Simulation summary

Calculations on triclinic K3(SH)2(SeH) (P-1, no. 2) with r2SCAN meta-GGA yield a bulk elastic modulus of 15 GPa.

Calculations on cubic Ca6RuO8 (Fm-3m, no. 225) with r2SCAN meta-GGA yield a bulk elastic modulus of 113 GPa.

With r2SCAN meta-GGA, we obtain for sulvanite-type Cu3NbTe4 a bulk elastic modulus of 34 GPa.

With r2SCAN meta-GGA, we obtain for monoclinic SiTeO4 (P2_1/m, no. 11) a bulk elastic modulus of 39 GPa.

With r2SCAN meta-GGA, we obtain for cubic Mn15RuN16 (Im-3m, no. 229) a bulk elastic modulus of 215 GPa.

With r2SCAN meta-GGA, we obtain for rhombohedral Nd15Al16O48 (R32, no. 155) a bulk elastic modulus of 199 GPa.

With r2SCAN meta-GGA, we obtain for monoclinic CsLa3Ni8Ge8 (P2/c, no. 13) a bulk elastic modulus of 68 GPa.

With r2SCAN meta-GGA, we obtain for Zr2SnO5 (P21) a bulk elastic modulus of 99 GPa.

With r2SCAN meta-GGA, we obtain for tetragonal La2NTe (P4/nmm, no. 129) a bulk elastic modulus of 60 GPa.

Calculations on stannite-type Cu2CdSiTe4 with r2SCAN meta-GGA yield a bulk elastic modulus of 54 GPa.

Calculations on La2Bi4Sn6O21 (Fdd2) with r2SCAN meta-GGA yield a bulk elastic modulus of 137 GPa.

With r2SCAN meta-GGA, we obtain for orthorhombic BaAu2SnSe4 (I222, no. 23) a bulk elastic modulus of 28 GPa.